DFT results

Formula  Space group  Case  Method  Remark  Result
CuGaBr4  I-4  -  r²SCAN  -  Voigt–Reuss–Hill shear modulus 7.02 GPa; modulus of elasticity (Hill average) 17.18 GPa; c11 15.32 GPa; c12 3.37 GPa; c13 10.64 GPa
SbNS2F6  C2/m  -  LDA  -  calculated direct gap E_g,dir 2.659 eV
VCoSi  Pnma  +3% (010) biaxial strain  GGA-PBEsol  -  calculated VBM–CBM gap 0.00 eV
WOBr2I2  P1  -  LDA  doubtful  orientationally averaged effective hole mass (harmonic average) 1.240 mₑ
MgZn3STe3  Amm2  uniaxial ε_[100] = +2%, ε_⊥ = 0  TPSSh  -  calculated VBM–CBM gap 1.28 eV
ScNbF8  Amm2  -  GGA-PBEsol  -  unit-cell edge length a 6.950 angstrom; b 6.209 angstrom; unit-cell edge length c 5.525 angstrom; calculated density 4.038 g/cm³; ⟨d_NN⟩ 1.948 angstrom
La2AuHgSi2  P-6m2  -  vdW-DF-cx  doubtful: it includes the strain energy of another functional's geometry  E_form -0.82 eV per atom
SnSiO4  P4_122  -  PBEsol+D3(BJ)  -  electron effective mass 0.59 mₑ
HfZr2VN4  Cm  +1.5% strain applied along the [100] axis  GGA-PBEsol  -  unit-cell edge length a 5.540 angstrom; b 3.145 angstrom; unit-cell edge length c 10.27 angstrom; calculated density 8.837 g/cm³; ⟨d_NN⟩ 2.199 angstrom; shortest center-to-vertex distance in the N coordination polyhedron 2.123 angstrom
Ti3Co2NiSi3  P3m1  -  GGA-PBEsol  -  E_form -0.54 eV per atom
WSeTe  C2/m  C2/m ordered phase, 55% dissimilar pairs  rev-vdW-DF2  -  cell volume per atom 23.2 Å³ per atom
Mo3VSe3Te5  P3m1  at p = 1.5 GPa  r²SCAN+rVV10  -  volumetric change -3.569 %
BSiPN4  R3  -  HSE  -  cell volume per atom 11.6 Å³ per atom
KBiHfTiO6  F-43m  -  QSGW  -  calculated VBM–CBM gap 2.73 eV
ScMn2Ga4  I4/mmm  -  HSE  doubtful  minimum optical phonon frequency ω_min at the Γ point (imaginary modes negative) 71.30 cm⁻¹
In5Al2P5As2  Imm2  -  r²SCAN  -  orientationally averaged effective hole mass (harmonic average) 0.235 mₑ